Simulation summary

Compound	Functional	Remark	Result
SiLaAlOxNy glass (Si:La:Al = 76:18:6, O:N = 41:59)	r2SCAN+rVV10	a learned potential made the glass; this method failed its lab check; its conductivities tend to be low	Allen-Feldman thermal conductivity (100 K) 0.361 W/(m K); Allen-Feldman thermal conductivity (150 K) 0.550 W/(m K); Allen-Feldman thermal conductivity (200 K) 0.694 W/(m K); Allen-Feldman thermal conductivity (250 K) 0.802 W/(m K); Allen-Feldman thermal conductivity (400 K) 0.995 W/(m K); Allen-Feldman thermal conductivity (500 K) 1.06 W/(m K)
Ti14.1Nb9.8Ta6.7O69.4 glass	r2SCAN+rVV10	a learned potential made the glass; this method failed its lab check; its conductivities tend to be low	Allen-Feldman thermal conductivity (100 K) 0.416 W/(m K); Allen-Feldman thermal conductivity (150 K) 0.586 W/(m K); Allen-Feldman thermal conductivity (200 K) 0.709 W/(m K); Allen-Feldman thermal conductivity (250 K) 0.799 W/(m K); Allen-Feldman thermal conductivity (400 K) 0.950 W/(m K); Allen-Feldman thermal conductivity (500 K) 1.00 W/(m K)
Ta21.2Zr8.6O70.2 glass	r2SCAN+rVV10	a learned potential made the glass; this method failed its lab check; its conductivities tend to be low	Allen-Feldman thermal conductivity (600 K) 0.881 W/(m K)
amorphous Sb37Ge24Se39	r2SCAN+rVV10	a learned potential made the glass; this method failed its lab check; its conductivities tend to be low	Allen-Feldman thermal conductivity (600 K) 0.159 W/(m K)
germanium-antimony-selenium glass (10 at.% Ge, 29 at.% Sb and 61 at.% Se)	r2SCAN+rVV10	a learned potential made the glass; this method failed its lab check; its conductivities tend to be low	Allen-Feldman thermal conductivity (100 K) 0.145 W/(m K); Allen-Feldman thermal conductivity (150 K) 0.154 W/(m K); Allen-Feldman thermal conductivity (200 K) 0.158 W/(m K); Allen-Feldman thermal conductivity (250 K) 0.160 W/(m K); Allen-Feldman thermal conductivity (400 K) 0.162 W/(m K); Allen-Feldman thermal conductivity (500 K) 0.163 W/(m K)
Al15.3Na13.2Si7.2Zr6.8O57.5 glass	r2SCAN+rVV10	a learned potential made the glass; this method failed its lab check; its conductivities tend to be low	Allen-Feldman thermal conductivity (600 K) 1.00 W/(m K)
amorphous Hf30Zr25Ti23Al22 oxide	r2SCAN+rVV10	a learned potential made the glass; this method failed its lab check; its conductivities tend to be low	Allen-Feldman thermal conductivity (600 K) 1.15 W/(m K)
amorphous Si oxynitride with 69% N	r2SCAN+rVV10	a learned potential made the glass; this method failed its lab check; its conductivities tend to be low	Allen-Feldman thermal conductivity (100 K) 0.456 W/(m K); Allen-Feldman thermal conductivity (150 K) 0.730 W/(m K); Allen-Feldman thermal conductivity (200 K) 0.943 W/(m K); Allen-Feldman thermal conductivity (250 K) 1.10 W/(m K); Allen-Feldman thermal conductivity (400 K) 1.40 W/(m K); Allen-Feldman thermal conductivity (500 K) 1.50 W/(m K)